Computed values

HSE06 predicts that Hf on Al's site next to Sc on Al's site in wurtzite AlN (space group P63mc) (charge 0, spin 1/2, about C1 symmetry, nucleus: Al with 4 N at 1.88 to 1.89 Å, 5.4 Å from the atom with the most spin) (remark: the isotropic part lacks core polarization) has an aluminum-27 A-tensor principal value closest to zero of 18.3 MHz, an intermediate-magnitude principal value of the ²⁷Al hyperfine tensor of 18.5 MHz and a ²⁷Al principal hyperfine constant Aii (largest in magnitude) of 21.0 MHz.